* ZnF2(110) surface, ligand transfer F* + AlCl(CH3)2 → Cl* + AlF(CH3)2, which hands Cl to a top Zn atom (originally bonded to 5 F; already with 1 Cl in place of as many F), 1.65 nm² cell: r²SCAN+rVV10 (remark: other bonds change too) Cl-Zn separation at the saddle point (bond formed in the reaction) 2.25 Å, Al-F separation at the saddle point (bond formed in the reaction) 1.91 Å, r(Al-Cl) at the TS, bond broken 3.23 Å, F–Zn separation at the saddle point (shortest of 3 bonds broken in the reaction) 2.17 Å, F–Zn separation at the saddle point (longest of 3 bonds broken in the reaction) 2.24 Å, lower bound on the imaginary frequency of the transition state 76 cm⁻¹